DFT results

formula, symmetry, case, functional, remark, result
clean ruthenium (0001) surface, -, "dicarbonyl(cyclopentadienyl)cobalt adsorbed on a full inhibitor layer of aniline (bound by aniline → C6H6N* + ½ H2; 1.9 per nm²), less one molecule per cell,, 1.57 nm² of surface per supercell", transition-state theory on rev-vdW-DF2//r²SCAN+rVV10, not checked against measurements; with estimated vibrations, "Arrhenius activation energy of molecular desorption at 250 °C 3.44 eV; 150 °C rate constant for desorption as the intact molecule, as log10(k/s⁻¹) -22.4; 250 °C rate constant for desorption as the intact molecule, as log10(k/s⁻¹) -14.5; 350 °C rate constant for desorption as the intact molecule, as log10(k/s⁻¹) -9.2"
orthorhombic scandium monosilicide, "Cmcm, orthorhombic", stoichiometric compound, r²SCAN + transition-state theory with r²SCAN vibrations, this method missed its lab check on diffusion in compounds; a lower path may exist, "local Arrhenius slope at 300 °C, as an activation energy, of the net-transport (not tracer) diffusivity of Sc in the b direction 4.99 eV; log10 D_Sc (cm²/s) at 100 °C, ∥ b, net transport, not tracer -66.7; log10 D_Sc (cm²/s) at 300 °C, ∥ b, net transport, not tracer -43.2; log10 D_Sc (cm²/s) at 400 °C, ∥ b, net transport, not tracer -36.7; pre-exponential D0 for net mass transport of Sc along [010], non-tracer 5 cm²/s; activation volume for net-transport (non-tracer) diffusion of Sc along the b axis 1.45 atomic volumes"
"CoAl(001)/BaTiO3(001)/CoAl(001) capacitor (P4mm film, Co-terminated electrodes) under short-circuit boundary conditions", -, "TiO2-terminated film of 17 cation planes, CoAl electrodes (CsCl structure) coherently strained to the film, sharp interfaces, monodomain", PBEsol on r²SCAN+rVV10 geometries, "the same calculation in r2SCAN+rVV10 missed its lab check; carriers spilled into the film in r2SCAN+rVV10, so barriers and fields reflect a pinned band edge, not the interface; includes any change in the interface's bonding", electron barrier change ΔΦn upon polarization switching (away from the electrode minus toward it) 0.59 eV
reaction dmap* + N2H4* → Hdmap* + NH2NH* on Cu(111), -, "Hdmap: 1-dimethylamino-2-propanol, dmap: 1-dimethylamino-2-propoxide", r²SCAN+rVV10//rev-vdW-DF2, not checked against measurements, ΔE_rxn (species adsorbed separately) 0.45 eV
surface decomposition of SiBr2* to SiBr* + Br* on the Si termination of NbSi2(10-12), -, -, harmonic transition-state theory on rev-vdW-DF2, this method missed its lab check on barriers, decadic logarithm of the forward rate coefficient in s⁻¹ at 200 °C 11.8; decadic logarithm of the forward rate coefficient in s⁻¹ at 300 °C 11.9; decadic logarithm of the forward rate coefficient in s⁻¹ at 400 °C 12.0; base-10 logarithm of the per-site reverse rate constant in s⁻¹ at 300 °C and unit coverages 3.5; log10 of the reaction probability per gas-surface collision at 300 °C 0.0
HfO2 on InGaZn4O7 (both amorphous), -, "O vacancy with added NH (charge +4; 0.4 Å into the amorphous InGaZn4O7 from the interface; nearest its centre are N at 1.2 Å, H at 1.2 Å and O at 1.5 Å) in a stack", PBEsol on HSE06 geometries, atoms' shifts narrowly missed their lab check; one small model of the interface; includes a wider rearrangement of the stack; atoms move off their sites; the passivant doesn't stay bonded at the defect, "defect-induced Zn 2p core-level binding-energy shift without final-state effects, for an individual atom 3.5 Å from the defect centre 0.24 eV; defect-induced O 1s core-level binding-energy shift without final-state effects, for an individual atom 3.5 Å from the defect centre 0.63 eV; defect-induced O 1s core-level binding-energy shift without final-state effects, for an individual atom 3.9 Å from the defect centre 0.07 eV; defect-induced Hf 4f core-level binding-energy shift without final-state effects, for an individual atom 4.0 Å from the defect centre 0.73 eV; defect-induced Hf 4f core-level binding-energy shift without final-state effects, for an individual atom 4.1 Å from the defect centre 0.74 eV"
α-cristobalite SiO2 (101) with silanol number αOH = 4.9 nm⁻² (single silanols), -, "surface O atom (bonded to H and Si, and to La of the adsorbate; donating an H bond to O; 0.4 Å below the adsorbate-free surface's top heavy atom) beside the adsorbed product of the step La-O-H* + HfCl4 → La-O-HfCl3* + HCl (earlier: LaCp3 binds at O-H and loses Cp as CpH, then H2O replaces the grafted group's Cp with OH, releasing CpH (twice)), areal coverage of 0.61 per square nanometer", r²SCAN ΔSCF on r²SCAN+rVV10 geometries, "its lab check passed, but had no case like this; the product may have lower forms", "EB(O 1s) (adsorbate-free surface E_vac = 0, calibrated to one experimental line) 538.02 eV; XPS chemical shift of O 1s from the substrate component 0.05 eV; initial-state component of the O 1s binding energy shift with respect to the substrate line -0.02 eV; O 1s XPS shift due to final-state effects, measured from the substrate's own peak 0.07 eV"
the gas-phase ion-pair formation e⁻ + Al(NH2)2 → Al(NH2)⁺ + NH2⁻ + e⁻, -, -, B2GP-PLYP-D3(BJ)//ωB97X-D3(BJ), not checked against measurements, reaction threshold energy from thermochemistry at 0 K 10.36 eV